Q: What does DFT (PBEsol) give for ZrNbO₄ (zirconium niobium oxide) [No. 166] (-0.75% uniaxial deformation along [11-20])?
A: The V/N is 10.5 Å3/atom.